Calculated properties

amorphous Na2Si2O5, reaction Na-O + H2 → Na-H + H-O of one molecule with one Na-O bond, at one 2.23 Å bond picked as typical, with the attacked Na bonded to 5 O, and the leaving O to 1 Si and 3 Na at angles of 97°, 97° and 134° to the bond, in the product by r²SCAN+rVV10 (remark: a learned potential made the glass; other bonds change too; the attacked bond doesn't fully break) => net charge on the attacked Na by Bader partitioning 0.86 e, Bader effective charge of the departing O atom -1.53 e, AIM charge on the attacking hydrogen atom from the reactant molecule -0.76 e, net atomic charge of the transferred H from Bader analysis 0.67 e